Q: What does PBEsol ΔSCF on r2SCAN+rVV10 geometries give for a C atom (in C10H31N5Ta; bonded to 3 H and N; one of 10 alike) of reacted Ta(NMe2)5 (turned into C10H31N5Ta (with H from the slab, on Hf and O)) on hydroxylated (-111) surface of monoclinic HfO₂ with 2.3 terminal and 2.3 bridging OH groups per nm² (adsorbate coverage of 0.76 per nm²) (remark: not checked against measurements; other products may be lower)?
A: The core-level C 1s binding-energy shift (relative to C bonded to 3 H and N in gaseous Ta(NMe2)5) is -0.66 eV.

Task: estimate the PBEsol ΔSCF on r2SCAN+rVV10 geometries result for a C atom (in C9H16HfN2; bonded to 2 H and N) of the adsorbed product of the step O-Hf(C5H5)(NMe2)2* + H → O-Hf(C5H5)(NMe2)(NMeCH2)* + H2 (earlier: HfCp(NMe2)3 binds at O-H and loses NMe2 as HNMe2) on OH-terminated α-cristobalite SiO₂(101) bearing 4.9 single Si–OH groups per square nanometer (adsorbate coverage of 0.61 per nm²) (remark: not checked against measurements; the product may have lower forms; about the mean of a spin-split line).
Answer: binding-energy shift of the C 1s photoelectron line from that of C with 3 H and one N as bonded neighbours in the gaseous HfCp(NMe2)3 precursor -0.73 eV

Task: estimate the PBEsol ΔSCF on r2SCAN+rVV10 geometries result for a C atom (in C4H10AlO; bonded to 3 H and Al) of reacted AlMe2(OiPr) (split into C4H10AlO (on Co and Si) and CH3 (on Si)) on Si-terminated bare CoSi₂(111) surface (outermost trilayer Si-Co-Si) (adsorbate coverage of 0.91 per nm²) (remark: not checked against measurements; other products may be lower).
Answer: C 1s binding energy shift relative to C bonded to 3 H and Al in gas-phase dimethylaluminum isopropoxide, after adding the work function of the adsorbate-free surface -0.63 eV

Task: estimate the HSE06 ΔSCF on r2SCAN+rVV10 geometries result for a C atom (in C8H24N4Ta; bonded to 3 H and N; one of 8 alike) of reacted Ta(NMe2)5 (split into C6H18N3Ta (on Si) and 2 × C2H6N (on Si)) on adsorbate-free Si(100) with buckled Si-Si dimers in a p(2×2) arrangement (adsorbate coverage of 0.85 per nm²) (remark: not checked against measurements; other products may be lower).
Answer: core-level C 1s binding-energy shift (relative to C bonded to 3 H and N in gaseous Ta(NMe2)5) 0.70 eV

Q: What does r2SCAN ΔSCF on r2SCAN+rVV10 geometries give for a C atom (bonded to 3 H and N; one of 8 alike) of intact adsorbed Hf(NMe2)4 on Mo(110), with half a layer of O in threefold hollows (2×1) (coverage 0.89 per nm²) (remark: not checked against measurements; partly dissociated, with a bond stretched by over 18%; at best metastable, as a reacted form is lower; the hole is probably overscreened in this small cell; a charge-transfer final state, so the main line may lie higher)?
A: The C 1s core-level shift relative to C bonded to 3 H and N in gas-phase Hf(NMe2)4 (adsorbate-free surface's work function added) is 0.30 eV and the final-state (screening) part of the C 1s shift (relative to C bonded to 3 H and N in gaseous Hf(NMe2)4, after adding the adsorbate-free surface's work function) is -1.05 eV.

Task: estimate the PBEsol ΔSCF on r2SCAN+rVV10 geometries result for a C atom (in C6H18N3Si; bonded to 3 H and N; C-N 1.47 Å; one of 5 alike) of reacted SiH(NMe2)3 (split into C6H18N3Si (on Rh) and H (on Rh)) on clean (111) surface of rhodium (adsorbate coverage of 1.01 per nm²) (remark: not checked against measurements; other products may be lower).
Answer: work-function-corrected C 1s BE shift (adsorbate-free surface Φ added) relative to C coordinated to 3 H and one N in tris(dimethylamino)silane (TDMAS) vapor -0.43 eV

Task: estimate the r2SCAN ΔSCF result for a C atom (bonded to 6 Ti at 2.02 to 2.21 Å; 3.0 Å from the defect's centre; 1.9 Å into the electrode from the electrode's outer plane) at interstitial O (4.1 Å into the electrode from the electrode's outer plane) in a stack of Ti₃AlC(001)/m-HfO₂(001)/Ti₃AlC(001) stack (remark: atoms' shifts narrowly missed their lab check; one small model of the interface; the stack's own moments are left out).
Answer: XPS binding-energy shift of C 1s from the same atom's defect-free value 0.05 eV

Task: estimate the r2SCAN ΔSCF on HSE06 geometries result for a C atom (bonded to 3 Si at 1.79 Å; 0.0 Å from the defect's centre; 1.2 Å into the 4H-SiC from the interface) at a C dangling bond (backed by three Si) (charge -1; 1.2 Å into the 4H-SiC from the interface) in a stack of SiO₂/4H-SiC(1-100) stack (remark: atoms' shifts narrowly missed their lab check; one small model of the interface).
Answer: ΔEB(C 1s) relative to the mean EB inside the 4H-SiC without the defect -2.12 eV